Calculated properties

wurtzite AlN [P63mc], Be on Al's site next to S on N's site, charge +1, spin 1/2, about Cs symmetry, nucleus: N with 4 Al at 1.89 to 1.90 Å, 2.89 Å from the atom with the most spin, mean of 2 alike by HSE06 -> ¹⁴N isotropic hyperfine coupling constant 3.70 MHz, ¹⁴N dipolar HFCC A_dip (A∥ = A_iso + 2A_dip) 2.60 MHz, ¹⁴N quadrupole coupling constant e²qQ/h 0.24 MHz, electric field gradient asymmetry parameter 0.36, net unpaired spin inside the atomic Voronoi polyhedron 0.045 electrons, atomic s spin population ρ_s (PAW sphere) 0.002 electrons